Calculated properties

According to HSE06 ΔSCF on r²SCAN+rVV10 geometries, a surface Ga atom (bonded to 3 N, and to In of the adsorbate; 0.1 Å above the adsorbate-free surface's top heavy atom) beside reacted InMe3 (split into CH3In (on Ga and N), CH3 (on N) and CH3 (on Ga)) on bare GaN(10-10) (coverage 1.01 per nm²) (remark: its lab check passed, but had no case like this; its calibration, in a metal, may not carry over; other products may be lower) has a core-level Ga 2p3/2 binding energy (from the vacuum level of the adsorbate-free surface, calibrated to one measured line) of 1121.77 eV.